When CuFe₂MnNi₆Pt₂ (I4mm, #107) is calculated with BEEF-vdW (remark: doubtful: it includes the strain energy of another functional's geometry), the mixing energy relative to MnFePtNi₃ and CuFePtNi₃ in the P4mm structure is -22.45 meV atom⁻¹.